First-principles data

Q: What does PET-OMat-S (machine-learned potential) give for PdCo2Ge2 (#127)?
A: The volume is 13.1 Å3/atom.

Q: What does N12 give for a (100)-oriented surface of PtNi2 (#12) (11.6 Å slab)?
A: The net magnetic moment μ is 0.56 μB per atom.